| Crystal | Case | Method | Remark | Solute segregation energy with respect to its preferred site in bulk RuAl (negative = favourable) [eV] |
|---|---|---|---|---|
| interstitial C at the Σ75 (3 -4 0)/(2 -11 10) 52.2° asymmetric grain boundary in CsCl-type RuAl | ML-potential energy ranking 40 of 125 (1 = lowest energy), solute loading 0.75 atoms per nm² | PBEsol | not checked against measurements; the solute changed the boundary's structure | -0.14 |